Simulation summary

Formula  Symmetry  System  Theory  Result
Ir6MnLi  Pmmm  (101) face  DFT-r2SCAN  γ_surf 2.09 J/m2
CdMg2Te3  P3m1  -  DFT-HSE06  calculated E_gap 2.44 eV
Bi4Ti3O12  Aea2  (010) surface  DFT-r2SCAN  γ_surf 0.85 J/m2
rhombohedral ZrPbO3  R3m  -  r2SCAN+rVV10  E_form -2.76 eV per atom
Ni5O8S  R-3m  -  r2SCAN+U  density ρ 5.49 g/cm3
Al2LiPS2  Cmc21  -  DD-RSH-CAM  calculated excess of the smallest direct bandgap over the fundamental bandgap at the DD-RSH-CAM level 0.12 eV
ordered Ta1.5Nb1.5Ga  R32  -  DFT-r2SCAN  density ρ 11.60 g/cm3; signed distance to the hull of all other phases (positive above) 105 meV per atom; cohesive energy (E_coh) 6.29 eV per atom; density of states at the Fermi level 1.43 per eV per atom
GaCuBa4N4  Cmmm  (131) face  r2SCAN+rVV10  E_vac − EF 2.31 eV